First-principles data

Crystal & System & Theory & Remark & Result \\
\hline
BF3-adsorbed α-quartz SiO2 (0001) surface, 9.7 geminal silanol groups/nm² & intact molecule, surface coverage 0.70 nm^-2 & r2SCAN+rVV10 & this method missed its lab check & binding energy to the surface (negative if bound) -0.66 eV \\
CoCp2 adsorbed on hydroxylated α-Al2O3(0001), with 15.3 bridging OH per nm² & intact molecule, surface coverage 0.73 nm^-2 & r2SCAN+rVV10 & not checked against measurements & binding energy to the surface (negative if bound) -0.75 eV \\
AlEt3 adsorbed on bare Ir(111) & intact molecule, surface coverage 0.98 nm^-2 & r2SCAN+rVV10 & this method missed its lab check; partly dissociated, with a bond stretched by over 18%; counts from the monomer, though the vapour can be largely dimers & binding energy to the surface (negative if bound) -3.40 eV \\
MoO2Cl2 adsorbed on hydroxylated m-HfO2(-111), 2.3 terminal + 2.3 bridging OH nm⁻² & intact molecule, surface coverage 0.76 nm^-2 & RPA@PBEsol//r2SCAN+rVV10 & not checked against measurements & binding energy to the surface (negative if bound) -2.16 eV \\
MoOCl4 on Mo(110) with 5.3 preadsorbed O atoms per nm² & A = 1.12 nm² & r2SCAN+rVV10//rev-vdW-DF2 & the same calculation in rev-vdW-DF2 missed its lab check on clean surfaces; the layer rearranges into a higher form than its reference, and a lower one may exist; an adsorbed state may be short-lived; it may split as it lands & ΔE_ads (negative for stable adsorption) -5.67 eV; adsorption energy penalty vs. the clean surface (positive = weaker binding) 1.13 eV \\
CO2 on OH-terminated hexagonal La2O3(0001) with 10.0 OH per square nanometre & intact molecule, surface coverage 0.83 nm^-2 & r2SCAN+rVV10 & not checked against measurements; one of several forms of this termination; the surface is metastable, as it has a lower form; a bond of the surface opens & binding energy to the surface (negative if bound) -1.53 eV \\
NH3 adsorbed on bare tetragonal SrTiO3(001), TiO2-ended & coverage 0.83 per nm², intact & rev-vdW-DF2//r2SCAN+rVV10 & the real surface's reconstruction is left out & binding energy to the surface (negative if bound) -1.11 eV \\
H2S adsorbate on a bare β-Si3N4(0001) slab & intact molecule, surface coverage 0.67 nm^-2 & r2SCAN+rVV10 & not checked against measurements; the surface is metastable, as it has a lower form; at best metastable, as a reacted form is lower in r2SCAN+rVV10 & binding energy to the surface (negative if bound) -1.53 eV \\
Pt(MeCp)Me3 adsorbed on Ru(0001), with a quarter layer of O in hcp hollows (2×2) & intact molecule, surface coverage 0.99 nm^-2 & vdW-DF2 & not checked against measurements; partly dissociated, with a bond stretched by over 18% & binding energy to the surface (negative if bound) -0.57 eV \\
benzaldehyde adsorbed on TiN(111), with a full layer of NH in the places of the next N & intact molecule, surface coverage 1.08 nm^-2 & rev-vdW-DF2 & not checked against measurements; an idealized termination & binding energy to the surface (negative if bound) -0.62 eV \\
AlHMe2 adsorbed on Si(100)-(2×1), with one OH and one H on each dimer, and every OH on the same side of the row & coverage 0.85 per nm², intact & HSE06-D3//r2SCAN+rVV10 & not checked against measurements; counts from the monomer, though the vapour can be largely dimers & binding energy to the surface (negative if bound) -1.47 eV \\
NO adsorbed at the bare (100) face of cubic TaN, distorted & intact molecule, surface coverage 0.65 nm^-2 & RPBE & the same calculation in r2SCAN+rVV10 missed its lab check; the thin slab distorts; the surface is metastable, as it has a lower form; a bond of the surface opens & binding energy to the surface (negative if bound) -2.56 eV \\
HF on the fully Ge–H terminated Ge(110) surface & intact molecule, surface coverage 0.74 nm^-2 & rev-vdW-DF2//r2SCAN+rVV10 & not checked against measurements & binding energy to the surface (negative if bound) -0.14 eV \\
Si2Cl6 adsorbed on a freestanding MoS2 monolayer with one S vacancy per 16 top-layer S sites & intact molecule, surface coverage 0.72 nm^-2 & r2SCAN+rVV10 & not checked against measurements & binding energy to the surface (negative if bound) -0.54 eV \\
AlH3* on Al-terminated RuAl(100) & - & optB88-vdW//rev-vdW-DF2 & the same calculation in rev-vdW-DF2 missed its lab check & ΔE_ads (negative for stable adsorption) -2.37 eV; ΔE_f vs. Al(s) and H2(g) -1.17 eV \\
GaMe3 adsorbed on a free sheet of graphene & coverage 0.77 per nm², intact & r2SCAN+rVV10 & not checked against measurements & binding energy to the surface (negative if bound) -0.50 eV \\